Task: estimate the r2SCAN+U result for Fe10OF19 (space group Amm2).
Answer: formation energy from the elements -2.48 eV atom⁻¹

Q: What does r2SCAN+rVV10 give for Ta2V3Mn (space group R-3m)?
A: The net spin moment is 0.00 Bohr magnetons per atom.

Q: What does r2SCAN+U give for Zn2WO4 (space group C2/c, monoclinic)?
A: The D_calc is 6.71 g/cm³ and the formation energy with respect to competing phases is 133 meV per atom.

Task: estimate the r2SCAN meta-GGA result for a (013)-oriented ReNi2 surface (space group Immm, orthorhombic) (without spin polarization).
Answer: surface energy γ 2.81 J m-2

Q: What does DFT (PBEsol) give for HfTi2 (space group P6/mmm, hexagonal)?
A: The resistivity of a square wire of width 8 nm at room temperature is 54.4 uOhm cm.

Q: What does G0W0@r2SCAN give for ZnGa2GeN4 (space group I-42m, tetragonal)?
A: The G₀W₀ valence-band complexity factor is 1.4, the G0W0 hole effective mass along the lightest direction is 0.78 m_e, the G₀W₀ quasiparticle hole mass in the direction of largest mass is 1.00 m_e, the assured hole Fermi-surface complexity factor N_v*K* at the G₀W₀ level is 1.4 and the assured m*_DOS,h (G₀W₀) is 1.15 m_e.

Q: What does r2SCAN+DMFT at 600 K with no U on the anions give for CdMn2Cl6 (space group P-31m, trigonal)?
A: The threshold energy hν for an absorption coefficient of 5 per μm (insulator, DMFT) is 5.5 eV, the DMFT solar absorptance of an insulating film 200 nm thick is 0.00 %, the DMFT-calculated linear absorption coefficient for 633 nm light is 0.0 per μm, the DMFT reflectance at 633 nm is 9 % and the calculated paramagnetic bandgap E_g in the dynamical mean-field theory optics calculation is 3.6 eV.

Q: What does r2SCAN meta-GGA give for ordered Mg0.25Zn0.75Se (space group P-43m, cubic)?
A: The volume is 23.6 Å^3/atom.